Computed values

* the reaction Hf(NH)F2* → HfF2* + NH* on Hf/N-terminated HfN(100): rev-vdW-DF2 length of the breaking Hf-N bond in the transition state 3.46 angstrom, imaginary frequency of the transition state (magnitude, rigid slab) 137 1/cm, net adsorbate charge at the transition state from Bader analysis -1.29 e, zero-point energy correction to the forward activation energy -0.04 eV